1. ScHf4C4N [I4/mmm]: r²SCAN mean atomic volume 12 Å^3/atom
2. LiPtZn2 [Fm-3m]: r²SCAN+rVV10 incompressibility 124 GPa
3. AsO3Sc [Pnma]: r²SCAN incompressibility 137 GPa
4. O3RbTa [Pm-3m]: HSEsol computed E_g 3.4 eV
5. CuLiS4SiZn [I-4], Ni dopant on a Cu site (Ni_{Cu}): the study of a defect (r²SCAN, along one configuration coordinate) room-temperature linewidth of the acceptor emission band 0.29 eV, Huang-Rhys factor of the defect 6.8
6. C41Si39 [P-4]: HSE06 computed E_g 2.2 eV
7. SrCuC [P-3m1]: r²SCAN mean atomic volume 22 Å^3/atom
8. AlAs6Cu3Ga7InS6 [Pmm2]: r²SCAN magnetization M 0.0 Bohr magnetons per atom
9. rutile GeO2(210) slab [P42/mnm]: r²SCAN E_surf 1.4 J/m²
10. C2S2SnTa3 [R-3m]: r²SCAN heat of formation -0.8 eV atom⁻¹
11. Al2Au2InSn [P-4m2]: r²SCAN mean atomic volume 21 Å^3/atom
12. K2O3Pb2 [I213]: r²SCAN heat of formation -1.4 eV atom⁻¹
13. LiO4Ti3(001) slab [Amm2], slab: large: r²SCAN meta-GGA (r2SCAN) adsorption energy for *H -0.48 eV
14. Ca2MgTe3 [C2/m]: DD-RSH-CAM with spin-orbit coupling computed E_g 2.6 eV
15. NiZn3(112) slab [I4/mmm], spin-unpolarized: r²SCAN E_surf 1.2 J/m²
16. Zr3V2Si3C [P63/mcm], (21-30) surface: r²SCAN E_surf 2.2 J/m²
17. Bi2C4Ta3Zr2(0001) slab [P-3m1]: PBEsol electron work function 4.0 eV
18. Zr2PO2 [P-3m1], (01-11) surface: r²SCAN electron work function 3.1 eV
19. Na5VWSe8 [C2], (22-1) surface: r²SCAN+rVV10 E_surf 0.3 J/m²
20. B2Nb2Os(110) slab [P4/mnc]: r²SCAN E_surf 3.1 J/m²
21. Ca7AgZn8O16 [Pm]: r²SCANh magnetization M 0.0 Bohr magnetons per atom
22. Ag2Li4Mg2Na3SrTe8(10-2) slab [Pm]: r²SCAN E_surf 0.3 J/m²
23. BNb11Si11Ta(230) slab [P1]: r²SCAN E_surf 1.5 J/m²
24. BrLi5Te2 [Imm2]: r²SCAN heat of formation -1.3 eV atom⁻¹